Calculated properties

With vdW-DF, we obtain for Mg2NbPd3 (P4/mmm) a density of states within about 0.2 eV of the Fermi level of 0.435 states/eV per atom.